{"formula": "AlPtNb2", "sg": "P4/mmm", "xc": "r2SCAN meta-GGA", "partial DOS of Nb 4d states at EF per eV and Nb atom": 0.93, "partial DOS of Pt 5d states at EF per eV and Pt atom": 0.36, "partial DOS of Al 3p states at EF per eV and Al atom": 0.17}
{"formula": "VHgTeO6", "sg": "C2/c", "xc": "r2SCAN meta-GGA", "main component Vzz of the EFG tensor at V [×10²¹ V/m²]": 4.44, "vanadium electric field gradient (EFG) asymmetry parameter": 0.51, "abs(CQ) for V [MHz]": 5.58, "highest pure quadrupole resonance frequency of vanadium [MHz]": 1.16, "main component Vzz of the EFG tensor at Te [×10²¹ V/m²]": 3.77, "tellurium electric field gradient (EFG) asymmetry parameter": 0.81}
{"formula": "Y5Sb4Te", "sg": "Immm", "xc": "r²SCAN+rVV10", "average volume of yttrium atoms by Bader partitioning [Å^3]": 16.9, "average volume of antimony atoms by Bader partitioning [Å^3]": 42.2, "average volume of tellurium atoms by Bader partitioning [Å^3]": 41.3}
{"formula": "Cu7AgF12", "sg": "Im-3", "xc": "r2SCAN meta-GGA", "on-site magnetic moment m_F [Bohr magnetons]": 0.06}
{"formula": "FrNiFeF6", "sg": "Imma", "xc": "r²SCAN+U", "main component Vzz of the EFG tensor at Fe [×10²¹ V/m²]": 4.28, "iron electric field gradient (EFG) asymmetry parameter": 0.09}
{"formula": "InZn3Ca", "sg": "Cmme", "xc": "r2SCAN meta-GGA", "real part of the relative permittivity at 633 nm": -7.6, "imaginary part of the relative permittivity at 633 nm": 14}
{"formula": "VTa3Sr4O12", "sg": "Im-3m", "xc": "r²SCAN+U", "second-order elastic constant C11 [GPa]": 355, "second-order elastic constant C12 [GPa]": 82.1, "second-order elastic constant C44 [GPa]": 76.5}
{"formula": "Re2CeBa3N8", "sg": "P-3m1", "xc": "r2SCAN meta-GGA", "distance to the convex hull [meV per atom]": 0.0, "cohesive energy Ec [eV/atom]": 5.58, "crystal density [g/cm³]": 6.82, "formation enthalpy with spin-orbit coupling [eV/atom]": -1.041}
{"formula": "Al2Ga7Mg2", "sg": "P-1", "xc": "r2SCAN meta-GGA", "cell volume per atom [Å3/atom]": 19.1}
{"formula": "Zn2Mg3Ba", "sg": "P6/mmm", "xc": "r2SCAN meta-GGA", "reflectivity for light of wavelength 450 nm [%]": 70, "reflectivity for light of wavelength 550 nm [%]": 68, "reflectivity for light of wavelength 633 nm [%]": 72, "reflectivity for light of wavelength 650 nm [%]": 73}
{"formula": "MoMgCa2N4", "sg": "Pmn2_1", "xc": "r2SCAN meta-GGA", "energy separation between the two highest valence bands [eV]": 0.00}
{"formula": "K3NaMg2Sn2", "sg": "Pm", "xc": "r2SCAN meta-GGA", "electron effective mass along b [mₑ]": 0.20, "electron m* at 6° relative to [10−1] [mₑ]": 0.56, "electron m* at 6° relative to [101] [mₑ]": 1.3}
{"formula": "VUBa2O6", "sg": "R-3m", "xc": "r²SCAN+U", "cell volume per atom [Å3/atom]": 14.7}
{"formula": "Al2Pt4La3", "sg": "C2/m", "xc": "r2SCAN meta-GGA", "Im ε_inter at ħω = 0.5 eV": 80, "Im ε_inter at ħω = 0.75 eV": 48, "Im ε_inter at ħω = 1 eV": 32, "Im ε_inter at ħω = 1.25 eV": 25, "Im ε_inter at ħω = 1.5 eV": 22, "Im ε_inter at ħω = 2 eV": 13}
{"formula": "AlTlP4O12", "sg": "C2/m", "xc": "r2SCAN meta-GGA", "number of electrons in occupied 3p states per P atom": 1.1, "centroid of the occupied P 3p PDOS (E_VBM = 0) [eV]": -6.22, "number of electrons in occupied 2p states per O atom": 5.0, "centroid of the occupied O 2p PDOS (E_VBM = 0) [eV]": -3.55}
{"formula": "Pt2Y6Te3S", "sg": "C2/m", "xc": "r²SCAN+rVV10", "spectral position of the reflectivity minimum [nm]": 720, "reflectance at the dip [%]": 18}
{"formula": "BaAg2GaTe4", "sg": "I-42m", "xc": "r²SCAN+rVV10", "main component Vzz of the EFG tensor at Ga [×10²¹ V/m²]": 1.36, "gallium electric field gradient (EFG) asymmetry parameter": 0.00, "abs(CQ) for Ga [MHz]": 5.64, "highest pure quadrupole resonance frequency of gallium [MHz]": 2.82, "main component Vzz of the EFG tensor at Te [×10²¹ V/m²]": -38.0, "tellurium electric field gradient (EFG) asymmetry parameter": 0.03}
{"formula": "Ni8LaCaB2", "sg": "P6/mmm", "xc": "r2SCAN meta-GGA", "optical absorption per unit volume of a small spherical particle in water between 400 and 700 nm [μm²/μm³]": 17, "optical absorption per unit volume of a small spherical particle in water between 700 and 1350 nm [μm²/μm³]": 4.5}
{"formula": "Cr2GaO6", "sg": "P4_2/mnm", "xc": "r²SCAN+U", "nearest-neighbour Cr–O distance [angstrom]": 1.87, "nearest-neighbour Ga–O distance [angstrom]": 1.95}
{"formula": "AuAg2Mg", "sg": "I-4m2", "xc": "r2SCAN meta-GGA", "color coordinate L*": 92, "a* value": 6, "CIELAB b* (+ yellow, − blue)": 14, "metric chroma C*ab": 16}
{"formula": "Mg11Cu2O13", "sg": "C2/m", "xc": "r2SCAN meta-GGA", "ΔE to next VB (same spin) [eV]": 0.00}
{"formula": "AuPd3Sb8", "sg": "R-3", "case": "recoil-free γ-ray resonance absorption by antimony-121", "xc": "r2SCAN meta-GGA", "average Mössbauer isomer shift (IS) referenced to InSb [mm/s]": -1.31}
{"formula": "HgK2Se2", "sg": "C2/m", "xc": "r²SCAN+rVV10", "average volume of potassium atoms by Bader partitioning [Å^3]": 23.0, "average volume of mercury atoms by Bader partitioning [Å^3]": 38.6, "average volume of selenium atoms by Bader partitioning [Å^3]": 45.3}
{"formula": "Hg3BaNa4F12", "sg": "Im-3", "xc": "r2SCAN meta-GGA", "electron density-of-states effective mass [mₑ]": 0.70, "effective density of states at the conduction band edge at 300 K [per cm³]": 1.5e+19, "splitting between the lowest and second-lowest conduction bands [eV]": 1.70, "energy separation between the two highest valence bands [eV]": 0.00}